Simulation summary

| crystal | space group | system | theory | remark | result |
|---|---|---|---|---|---|
| CF2 adsorbed on amorphous SiO2 with 4.1 OH per nm² | - | coverage 0.69 per nm², intact | RPBE-D3//r2SCAN+rVV10 | the same calculation in r2SCAN+rVV10 missed its lab check; one small patch, and a learned potential made the glass; the surface is metastable, as it has a lower form; at best metastable, as a reacted form is lower in r2SCAN+rVV10 | adsorption energy (negative if bound) -0.43 eV |
| ligand-exchange equilibrium [Al(H2O)6]³⁺ + SO4²⁻ ⇄ [Al(SO4)(H2O)5]⁺ + H2O in aqueous medium | - | ligand, in any protonation state: sulfate | PBE0-D3(BJ)/SMD//B3LYP-D4 with no outer waters | the same calculation in ωB97M-V/SMD missed its lab check; the method's mean absolute error on like measurements is 8.8 log units | log10 of the binding constant at 25 °C 18.4 |
| the gas-phase reaction Hf(CH3O)(MeCp)2(CH3) + Si(OH)(NH2)3 → Hf(OSi(NH2)3)(MeCp)2(CH3) + CH3OH | - | second reactant: a molecular model of a silanol on nitride; surface modeled: silicon nitride | transition-state theory with Eckart tunneling on ωB97M-V//ωB97X-D3(BJ) | not checked against measurements; overstated, as the saddle lies below the reactants | log10 of the rate constant in cm³ molecule⁻¹ s⁻¹ (100 °C, high-pressure limit) -16.2; log10 of the rate constant in cm³ molecule⁻¹ s⁻¹ (200 °C, high-pressure limit) -16.5; log10 of the rate constant in cm³ molecule⁻¹ s⁻¹ (300 °C, high-pressure limit) -16.6; log10 of the rate constant in cm³ molecule⁻¹ s⁻¹ (400 °C, high-pressure limit) -16.7 |
| WCl5 on free-standing graphene | - | associative (non-dissociative) adsorption at 0.77 nm⁻² | r2SCAN+rVV10 | not checked against measurements | adsorption energy (negative if bound) -0.52 eV |
| H-covered Ge(001)-2×1 | - | reaction C (second layer) + Ge (top layer) → C (top layer) + Ge (second layer) (direct exchange between the top two layers; the two bonded atoms swap places directly, with no adatom or vacancy to help), 2.56 nm² cell | rev-vdW-DF2//r2SCAN+rVV10 | not checked against measurements; a structure isn't fully relaxed; the path was followed in a higher electronic state | activation barrier 2.48 eV; reverse barrier 3.30 eV; overall barrier (largest rise from any state to a later one) 2.63 eV |
| CuInP2S6-structured CuInP2S6 in the monolayer limit | - | second-lowest form kept from a search in a 1×2 cell, on the polar form's lattice, space group P1 | r2SCAN+rVV10 | not checked against measurements; only roughly relaxed, and may have returned to the polar or another known form | energy relative to the polar form 107.00 meV per 10-atom cell; magnitude of the electrostatic potential step across it 0.250 V; thickness between its outer atomic planes 3.62 Å |
| bare, unpassivated (110) RuAl | - | surface Ru atom (bonded to H, 6 Al and 4 Ru, and to C and Al of the adsorbate; 0.2 Å above the adsorbate-free surface's top heavy atom) beside intact adsorbed AlEt3, adsorbate coverage of 1.00 per nm² | r2SCAN on r2SCAN+rVV10 geometries | - | Bader charge of Ru (ground state) -1.67 e; Bader charge of Ru (with the core hole, counting its charge) -1.47 e |
| gas-phase reaction Ir(acac)(chd) → Ir(chd) + acac | - | acac: acetylacetonato, chd: 1,3-cyclohexadiene | a collision-limit estimate on CCSD(T)//PBE0-D3(BJ) | not checked against measurements | log10 of an upper bound on the high-pressure rate constant in s⁻¹ (200 °C) -33.3; log10 of an upper bound on the high-pressure rate constant in s⁻¹ (300 °C) -23.7; log10 of an upper bound on the high-pressure rate constant in s⁻¹ (400 °C) -17.0 |
| N2H4 adsorbed on bare cubic TaN(100), distorted | - | coverage 0.65 per nm², intact | vdW-DF2 | the thin slab distorts; the surface is metastable, as it has a lower form | shortest bond from adsorbate N to surface Ta 2.42 Å |
| molybdenum nitride (Mo2N) | I4_1/amd, no. 141 | Si randomly substituted for Mo, c = 6.2/100 per lattice site, or 9% relative to Mo sites only | r2SCAN on PBEsol geometries | the perfect host distorts too; even the perfect host changes shape in PBEsol, so it may not keep this structure; a cell changed shape, which a film might not allow | density of states at the Fermi level 0.49 states/(eV atom) |
| an interstitial O2 molecule in amorphous In-Ga-Zn oxide (In:Ga:Zn = 1:3:6) | - | - | HISS | a learned potential made the glass; not checked against measurements, and a related check on crystals missed | standard deviation over sites beside voids of the effective correlation energy U 0.42 eV |
| HfZrO4 | Pc | interstitial N, polar orthorhombic phase, Hf and Zr in alternate (001) planes, charge 0, spin 1/2, about C1 symmetry, nucleus: Zr with 7 O at 2.03 to 2.27 Å, 4.58 Å from the atom with the most spin | PBEsol on HSE06 geometries | the isotropic part is numerically unsure by about 3 MHz; the isotropic part lacks core polarization | isotropic ⁹¹Zr hyperfine coupling a -7.11 MHz |
| InGaZnO4 (amorphous, quench rate = 270 K/ps) | - | O atom (bonded to 1 In, 1 Ga and 2 Zn at 1.90 to 2.27 Å), defect-free quenched configuration #4 | r2SCAN with semicore states | such values missed their lab check; a learned potential made the glass | quadrupole coupling C_Q of ¹⁷O -4.67 MHz |
| CaCu5-type LaCu5 | P6/mmm | - | r2SCAN | not checked against measurements | squared Drude plasma energy (along a) 17.2 eV²; squared Drude plasma energy (along c) 45.1 eV² |
| O_Se point defect in suspended monolayer 1T-PtSe2 | - | - | HSE06 | such values missed their lab check | transition level above valence band (0/-1) 2.16 eV; transition level below conduction band (0/-1) -0.18 eV; transition level relative to the vacuum level (0/-1) -3.97 eV |
| amorphous Si3N4 surface with 4.3 NH2 and 4.3 NH groups per nm², as against an amorphous SiO2 surface with 4.1 OH groups per nm² | - | initial uptake of HfCl4 after the inhibitor trimethoxy(propyl)silane (100 Pa; a full layer wherever it stays), gas-phase precursor at a pressure of 10 Pa | transition-state theory on HSE06-D3(BJ)//r2SCAN+rVV10 (no better than guessing on published processes) | r2SCAN+rVV10 missed its lab check on sticking probabilities; first steps on ideal surfaces, not a film's selectivity; one patch of a glass that a learned potential made; the slab has a lower form; this approach missed its lab check on selectivity; uptake on Si3N4 may be too high | log10 of the uptake rate on Si3N4 over that on SiO2 (150 °C) 0.0; log10 of the uptake rate on Si3N4 over that on SiO2 (250 °C) 0.0; log10 of the uptake rate on Si3N4 over that on SiO2 (350 °C) 0.0 |